Zn2TeI3 [P21/c]
functional: r2SCAN
high-frequency dielectric constant ε∞ (r2SCAN): 4.94

Sr3Ni2Ga9 [Immm]
functional: r2SCAN+rVV10
mass per unit volume: 6.13 g/cm³
ΔE vs. competing phases: 109 meV atom⁻¹
cohesive energy of the solid: 3.50 eV per atom
DOS at the Fermi level: 0.43 per eV per atom

ScInS3 [Fddd]
functional: HSE06 with spin-orbit coupling
computed band gap: 2.15 eV

(11-1) KBiO2 surface [C2/c]
functional: r2SCAN
E_surf: 0.30 J/m2

Rb2NiAuO4 [Amm2]
functional: r2SCAN
computed minimum direct band gap: 0.70 eV

Ba24Sr7GeO32 [R3m]
functional: r2SCAN
magnetization M: 0.00 μ_B/atom

(100) RbAuSn3 surface [I4mm]
functional: r2SCAN
E_surf: 0.42 J/m2

ordered Ba0.25Sr0.75 [Pm-3m]
functional: PBEsol
mean specific surface energy of the Wulff polyhedron: 0.387 J/m2
fraction of the Wulff shape covered by the predominant {hkl} family: 44 %
equilibrium morphology flatness: 1
elongation of the equilibrium morphology: 1
Wulff shape sphericity Ψ: 0.94
5 nm particle formation energy: 0.174 eV per atom